Calculated properties

## otherwise H-passivated Ge(001)-(2×1) surface, band of the symmetric stretch of H bonded to B and Ge (mixed with the antisymmetric stretch of H bonded to B and Ge; one mode per cell) at the reacting site after the step B2H6(g) → BH3* + BH3(g) (at the two atoms of one dimer (bare Ge and bare Ge)), 2.6 nm² cell
rev-vdW-DF2 results
remark: not checked against measurements; the product may have lower forms
infrared band strength per cell for out-of-plane polarisation: 21 km/mol

## amorphous 1:3:2 indium-gallium-zinc oxide, Zn atom (neighbours O at 1.93, 2.04, 2.04 and 2.13 Å; nearest metal In at 2.97 Å; 3.3 Å from the defect) at an O vacancy holding one H (charge 0; as H on metal; the missing O was bonded to 1 In and 2 Ga; nearest metals Ga at 1.8 Å, Ga at 2.0 Å, In at 2.4 Å, Zn at 3.3 Å and In at 3.6 Å)
DFT (r2SCAN) results
remark: a learned potential made the glass; this form is never the stable one in HSE06
s-orbital spin population in the atom's PAW sphere: 0.007 electrons
p-projected spin density integrated over the atomic PAW sphere: 0.003 electrons
d-orbital spin population in the atom's PAW sphere: 0.004 electrons

## Al2O3-covered 4H-SiC(0001), Al atom (bonded to 5 O at 1.86 to 2.02 Å; 2.9 Å from the defect's centre; 4.3 Å into the amorphous Al2O3 from the interface at the C face (000-1) of 4H-SiC) at an O vacancy (charge +2; 5.3 Å into the amorphous Al2O3 from the interface at the C face (000-1) of 4H-SiC) in a stack
HSE06 ΔSCF results
remark: atoms' shifts narrowly missed their lab check; one small model of the interface; includes a wider rearrangement of the stack; the frozen core made Al's shifts 12% off in test molecules
Al 2p chemical shift relative to the same atom in the absence of the defect: 1.28 eV

## antiparallel heterostructure with MgBr2 as the upper layer and ZrSe2 as the lower layer, at the midpoint of the AbC AcB to AbC BaC sliding path, sites lettered from the bottom, anions in capitals, strained to a common lattice
DFT (LDA) results
remark: not checked against measurements
stacking energy with respect to AbC AcB: 18.48 meV per unit cell
spacing of the atomic planes bounding the van der Waals gap: 3.179 Å
electrostatic potential difference (vacuum above minus vacuum below): 148.9 mV

## reaction SiH2I2* → SiH2I* + I* on Si-terminated CoSi2(111) precovered with 3.4 acac per nm², 1.49 nm² cell, acac: acetylacetonate
optB88-vdW//rev-vdW-DF2 results
remark: the same calculation in rev-vdW-DF2 missed its lab check on clean surfaces' barriers; the layer has a lower arrangement that the search missed; the surface itself rearranges; counts from the reactant's rearranged layer; the top may be too high, as its layer is in a higher form than the reactant's; the barrier may be too low, as DFT didn't follow the whole path; a lower path may have been missed
transition-state level on the energy profile, with the gas-phase reactant as zero: -0.07 eV

## alpha-Al2O3 (R-3c, no. 167), Ta interstitial migration, path: the lowest for long-range travel along one line, charge +2
hybrid DFT (HSE06) results
remark: not checked against measurements
migration energy ΔEm: 2.84 eV

## non-crystalline Ga-Zn oxide of metal composition Ga:Zn = 1:5, O atom (bonded to 1 Ga and 3 Zn; 3.78 Å from the defect) at an O vacancy holding one H (charge -1; as H on metal; the missing O was bonded to 1 Ga and 3 Zn; nearest metals Zn at 1.6 Å, Zn at 2.2 Å, Zn at 2.2 Å, Ga at 2.3 Å and Zn at 3.3 Å)
HSE06 on r2SCAN geometries results
remark: such values missed their lab check; a learned potential made the glass; it may ionize in a larger cell; metals trap two of the electrons, and in HSE06 such forms are almost never as stable as charge +1
¹⁷O quadrupolar coupling constant C_Q: 2.01 MHz

## α-quartz GeO2, Hf(Ge)–Hf(Ge) complex, charge +1, spin 1/2, about C1 symmetry, nucleus: Hf with 4 O at 1.91 to 2.09 Å, part of the defect, 2.09 Å from the atom with the most spin
hybrid DFT (HSE06) results
remark: a lower, rearranged state exists; the isotropic part lacks core polarization
¹⁷⁷Hf principal hyperfine coupling constant (smallest in magnitude): -16.9 MHz
principal component of A(¹⁷⁷Hf) with the second-largest magnitude: -27.9 MHz
¹⁷⁷Hf A-tensor eigenvalue of largest magnitude: -29.6 MHz

## cubic Y2O3 (Ia-3), Mg migration by the vacancy mechanism, path: the lowest for long-range travel, on Y's site, paired with a vacancy of Y, charge -4
DFT (r2SCAN) results
remark: the pair may not be bound; a rival form or path lies close; not checked against measurements
migration volume (positive if pressure raises the barrier): -4.2 Å^3
minimum ∂Em/∂ε_biax over orientations, (001) plane, tensile strain positive: -37 meV/%
maximum ∂Em/∂ε_biax over orientations, (001) plane, tensile strain positive: 191 meV/%
smallest signed change in migration barrier per unit tensile strain over all orientations, uniaxial stress along [110]: -52 meV/%
maximum strain derivative of the migration barrier over orientations, uniaxial stress along [110] (tensile strain positive): 104 meV/%

## cubic AlAs, V(As)–N(As) complex, in the lowest form on its migration path
DFT (r2SCAN) results
remark: not checked against measurements
lowest principal value of the force dipole tensor at defect charge q = -1, Fermi level at the top of the valence band (positive when it dilates the crystal): -32.2 eV
elastic dipole P_mid (intermediate eigenvalue, positive for outward expansion of the crystal), charge -1, EF = VBM: -30.2 eV
highest principal component of the elastic dipole tensor, P_max (charge state -1, Fermi level at the valence band maximum, positive for expansion of the host): -17.1 eV

## gaseous OBr2, name: oxygen dibromide
G0W0@ωB97X-D3(BJ)//ωB97X-D3(BJ) results
remark: not checked against measurements
ionization energy of occupied level 8, counted from the highest, degenerate levels grouped: 23.6 eV
ionization energy of occupied level 9, counted from the highest, degenerate levels grouped: 25.6 eV
ionization energy of occupied level 10, counted from the highest, degenerate levels grouped: 32.2 eV

## GaN(0001) surface with Cl at three-quarter coverage with respect to the top Ga layer, one impact of a neutral 15 eV Ar atom, incident along the normal, aimed at a point 0.1 Å from the highest Ga atom, on a line that passes 1.78 Å from Cl 1.8 Å above the top and 1.85 Å from Cl 1.8 Å above the top, slab at 0 K, depths below the host's highest atom, negative above it
r2SCAN molecular dynamics results
remark: one trajectory, not a mean
projectile kinetic energy at 1.3 fs: 15.03 eV
projectile kinetic energy at 8.9 fs: 14.93 eV
projectile kinetic energy at 16.6 fs: 14.14 eV
projectile kinetic energy at 24.8 fs: 11.14 eV
projectile kinetic energy at 30.4 fs: 8.18 eV
projectile kinetic energy at 34.6 fs: 6.57 eV

## non-crystalline In-Zn oxide of metal composition In:Zn = 2:1, O atom (bonded to 4 In; to 3 In without the defect; 3.88 Å from the defect) at an O vacancy (charge +2; the missing O was bonded to 3 In and 1 Zn; nearest metals Zn at 2.1 Å, In at 2.4 Å, In at 2.5 Å, In at 3.0 Å and Zn at 3.7 Å)
LAK on r2SCAN geometries results
remark: such values missed their lab check; a learned potential made the glass; includes a lasting rearrangement of the glass; the sign means little, as η is near 1
¹⁷O quadrupolar coupling constant C_Q: -1.59 MHz

## α-cristobalite SiO2(101) slab bearing 4.9 single silanols (≡Si-OH) per square nanometer of surface, band of the C-H stretch of CH bonded to two C and Hf (4 modes per cell) at the reacting site after the step O-H* + Hf(MeCp)2Me(OMe) → O-Hf(MeCp)Me(OMe)* + MeCpH, 1.6 nm² cell
r2SCAN+rVV10 results
remark: such values missed their lab check in r2SCAN+rVV10; the product may have lower forms
lower end of the band's harmonic frequency range: 3194 cm⁻¹
position of the band's highest-lying mode in the harmonic approximation: 3222 cm⁻¹

## single Sb adatom on monolayer WSe2
DFT (PBEsol) results
remark: the same calculation in r2SCAN+rVV10 missed its lab check on barriers; a closer site of lower spin may have been missed
hopping diffusion barrier E_hop along the lowest-barrier direction: 0.038 eV

## gas-phase formation of ZrH4 and HCl from ZrH3Cl and H2 by protonolysis
collision-limit rate theory on r2SCAN-D4//ωB97X-D3(BJ) results
remark: the same calculation in ωB97M-V missed its lab check on rates; no saddle was found, and the real rate may be far lower
log10 k∞ at 100 °C (upper limit, k∞ in cm³ molecule⁻¹ s⁻¹): -40.1
log10 k∞ at 200 °C (upper limit, k∞ in cm³ molecule⁻¹ s⁻¹): -33.5
log10 k∞ at 300 °C (upper limit, k∞ in cm³ molecule⁻¹ s⁻¹): -29.2
log10 k∞ at 400 °C (upper limit, k∞ in cm³ molecule⁻¹ s⁻¹): -26.2

## (110) superlattice composed of the perovskites SrTiO3 and SrZrO3, 1 and 3 cation planes in turn, stress-free, space group P21, pseudocubic axes a ≤ b
DFT (PBEsol) results
remark: the same calculation in PBEsol on the r2SCAN+rVV10 structure missed its lab check
optical dielectric constant ε_opt (E ∥ a): 4.93
bb component of the electronic dielectric tensor: 4.92
optical dielectric constant along the c axis: 4.75

## gaseous MoCl3(NEt2), name: trichloro(diethylamido)molybdenum
G0W0@ωB97X-D3(BJ)//ωB97X-D3(BJ) results
remark: not checked against measurements
ionization energy of occupied level 1, counted from the highest, degenerate levels grouped: 8.1 eV
ionization energy of occupied level 2, counted from the highest, degenerate levels grouped: 8.6 eV
ionization energy of occupied level 3, counted from the highest, degenerate levels grouped: 9.9 eV
ionization energy of occupied level 4, counted from the highest, degenerate levels grouped: 10.7 eV
ionization energy of occupied level 5, counted from the highest, degenerate levels grouped: 11.0 eV
ionization energy of occupied level 6, counted from the highest, degenerate levels grouped: 11.4 eV

## o-HfO2 (Pca21, no. 29), H(i)–Sc(Hf) complex, charge -2, C1 symmetry, local vibrational mode: the 3rd highest of 3
HSE06 at r2SCAN's lattice results
mode frequency (harmonic): 1115 cm⁻¹

## cleavage of CH3CH2I* into C2H5* and I* on the (0001) face of ruthenium predosed with 1.9 chd per square nanometre, 1.59 nm² cell, chd: 1,3-cyclohexadiene
RPBE//rev-vdW-DF2 results
remark: any barrier to entering the layer is left out; further bonds break past the saddle
transition-state level on the energy profile, with the gas-phase reactant as zero: 0.17 eV

## Al7N8Sc (Cm, no. 8), Sr(Sc) defect, an ordered alloy
DD-RSH-CAM results
remark: this method missed its lab check on levels
emission FWHM at room temperature for electron capture in charge state 0: 0.65 eV

## AlSb(110) clean surface, neutral As atom on Sb's site, 1.61 nm² cell
r2SCAN+rVV10 results
remark: this method missed its lab check
energy change on moving the atom from the sixth layer to the top layer: 0.11 eV
segregation energy from the sixth atomic layer to the second atomic layer, negative if favourable: -0.04 eV
segregation energy from the 6th to the 3rd atomic layer, negative if favorable: 0.05 eV
energy of the atom in the fourth layer relative to the sixth layer: 0.00 eV

## second transition state for In–N bond breaking in InN wet etching by aqueous HF with H3O⁺ (cluster model InCl2(H2O)-NHIn(OH)2(H2O)), 3 further explicit waters, etchant at 1 mol/L, its parts already together, a path on which the metal first binds the new group; at this point: In-N breaks and H transfer
B3LYP-D4/C-PCM results
d(In–N) for the bond to the leaving group: 2.967 Å
modulus of the imaginary frequency ωi: 143 cm⁻¹

## CHCHCCH(O)CH2CH2CC on Rh(100)
RPBE//rev-vdW-DF2 results
remark: the same calculation in rev-vdW-DF2 missed its lab check
formation energy referenced to gas-phase CH4, H2O and H2: 10.07 eV

## hexagonal La2O3 (P-3m1, no. 164), V(O)–Si(La) complex, charge +3, on the O site with 6 La at 2.73 Å and the O site with 4 La at 2.37 to 2.45 Å, atom: O with 1 Si at 1.66 Å and 3 La at 2.57 to 3.16 Å, 1.7 Å from the defect
DFT (r2SCAN) results
ground-state Bader charge of O: -1.57 e
change in O Bader charge relative to the perfect crystal: -0.21 e

## aqueous reaction in which H2SO5 oxidizes GeH3-H at its Ge–H bond, 3 further explicit waters, etchant at 1 mol/L, its parts already together, one-step oxidation
ωB97M-V/SMD//B3LYP-D4 results
remark: this method missed its lab check; the change with temperature is unreliable; B3LYP-D4 and ωB97M-V disagree, so the saddle may be misplaced; probably too high, as this functional overestimates saddles with a long O-O bond; ωB97M-V's barriers for Ge and SiGe are far above those from measured etch rates
Gibbs energy of activation at 80 °C taken as the largest increase from the reactants or any preceding minimum: 139.3 kJ mol⁻¹
log10 k (Eyring, per bond, k in s⁻¹, 80 °C, 1 M preassociated etchant): -7.7
Gibbs energy of activation at 130 °C taken as the largest increase from the reactants or any preceding minimum: 145.8 kJ mol⁻¹
log10 k (Eyring, per bond, k in s⁻¹, 130 °C, 1 M preassociated etchant): -6.0

## am-Ga2O3, Ga atom (bonded to 5 O at 1.90 to 1.93 Å), defect-free, quenched sample 7
DFT (r2SCAN) results
remark: such values missed their lab check; a learned potential made the glass
gallium-71 quadrupolar coupling C_Q: -15.6 MHz
quadrupolar asymmetry parameter ηQ: 0.34

## Sr4Ti3O10 in the Ruddlesden-Popper structure with 2 substitutional Ba on the Sr sublattice per 2-formula-unit cell, lowest arrangement found, stress-free, space group Cm
r2SCAN+rVV10 results
remark: not checked against measurements
avg. bond distance for Sr: 2.689 Å
shortest Sr bond length: 2.463 Å
ECoN(Sr): 9.7
maximum strontium offset with respect to its site in the ideal structure: 0.05 Å
avg. bond distance for Ba: 2.812 Å
shortest Ba bond length: 2.767 Å

## solute Ru at the Σ11 (113) [1-10] symmetric tilt boundary of a bcc Mo bicrystal, substituting for Mo, 3.04 solute atoms per nm²
DFT (r2SCAN) results
nearest-neighbour Ru–Mo spacing (minimum): 2.45 Å
Bader charge on the ruthenium solute: -1.00 e
change in grain boundary normal expansion with respect to the clean boundary: -0.06 Å

## hydroxylated bixbyite In2O3(111) substrate with 3.4 × 10¹⁴ bridging OH groups/cm², surface In atom (bonded to 5 O; 1.5 Å below the adsorbate-free surface's top heavy atom) beside the adsorbed product of the step O-H* + AlCl3 → O-AlCl2* + HCl, coverage 0.56 per nm²
r2SCAN on r2SCAN+rVV10 geometries results
remark: the product may have lower forms
Bader charge on In in the ground state: 1.88 e
Q_Bader of In (final state, incl. core-hole charge): 2.28 e

## HfZrO4 (Pc), C on O's site next to Sr on Hf's site, polar orthorhombic phase, Hf and Zr in alternate (001) planes, charge 0, on the O site with 2 Zr at 2.04 to 2.16 Å and 1 Hf at 2.13 Å, atom: C with 2 O at 1.50 to 1.51 Å and 2 Zr at 2.12 to 2.25 Å, part of the defect
HSE06 ΔSCF on r2SCAN geometries results
remark: such values missed their lab check
ΔEB(C 1s) relative to C_O (q = -2): 5.17 eV

## gaseous RhS2, name: rhodium disulfide
binary-encounter-Bethe (BEB) theory on G0W0 levels//ωB97X-D3(BJ) results
remark: not checked against measurements; a ground state's spin is unsure; a species has a lower, rearranged form
total electron-impact ionization cross section at 10 eV: 0.347 Å²
total electron-impact ionization cross section at 12 eV: 1.54 Å²
total electron-impact ionization cross section at 15 eV: 3.85 Å²
total electron-impact ionization cross section at 20 eV: 7.00 Å²
total electron-impact ionization cross section at 30 eV: 10.9 Å²
total electron-impact ionization cross section at 50 eV: 13.6 Å²